{"formula": "GeRhF6", "sg": "R-3, #148", "xc": "PBEsol", "lattice constant a [Å]": 5.050, "lattice constant c [Å]": 13.60, "density [g/cm³]": 4.801, "mean distance to the nearest neighbour [Å]": 1.864}
{"formula": "Fe6Co2MnNi", "sg": "P4mm, #99", "case": "ordered P4mm structure with 0% unlike-atom pairs", "xc": "PBEsol", "lattice constant a [Å]": 2.794, "lattice constant c [Å]": 14.02, "density [g/cm³]": 8.594, "mean distance to the nearest neighbour [Å]": 2.414}
{"formula": "Nb2Ru3IrCo2", "sg": "Pmm2", "case": "at 5 GPa", "xc": "r²SCAN", "lattice constant a [Å]": 3.775, "lattice constant b [Å]": 3.821, "lattice constant c [Å]": 7.480, "density [g/cm³]": 12.30, "mean distance to the nearest neighbour [Å]": 2.621, "shortest distance from Ir to its first shell of neighbours [Å]": 2.644}
{"formula": "Si3Mo2C2N3", "sg": "R3m, #160", "case": "at 16 gigapascals", "xc": "r²SCAN", "lattice constant a [Å]": 2.754, "lattice constant c [Å]": 38.40, "density [g/cm³]": 6.758, "mean distance to the nearest neighbour [Å]": 1.960}
{"formula": "Sn6H18F2N2Pd", "sg": "C2/m, #12", "xc": "r2SCAN+rVV10", "lattice constant a [Å]": 10.91, "lattice constant b [Å]": 9.086, "lattice constant c [Å]": 10.00, "density [g/cm³]": 3.399, "mean distance to the nearest neighbour [Å]": 1.593, "β of the conventional cell [°]": 117.2}
{"formula": "MgLa2Co2", "sg": "Cmmm, #65", "case": "without spin polarization", "xc": "PBEsol", "lattice constant a [Å]": 3.815, "lattice constant b [Å]": 14.80, "lattice constant c [Å]": 3.968, "density [g/cm³]": 6.225, "mean distance to the nearest neighbour [Å]": 2.694}
{"formula": "HfZrS3", "sg": "C2/m, #12", "case": "[100] axis strained uniaxially by +2.4%", "xc": "r²SCAN", "lattice constant a [Å]": 6.408, "lattice constant b [Å]": 10.76, "lattice constant c [Å]": 6.270, "density [g/cm³]": 5.973, "mean distance to the nearest neighbour [Å]": 2.529, "shortest distance from Zr to its first shell of neighbours [Å]": 2.564}
{"formula": "CuInI4", "sg": "C2/m, #12", "case": "at 8 gigapascals", "xc": "r2SCAN+D3(BJ)", "lattice constant a [Å]": 12.62, "lattice constant b [Å]": 3.910, "lattice constant c [Å]": 6.737, "density [g/cm³]": 6.964, "mean distance to the nearest neighbour [Å]": 2.757, "shortest distance from Cu to its first shell of neighbours [Å]": 2.740}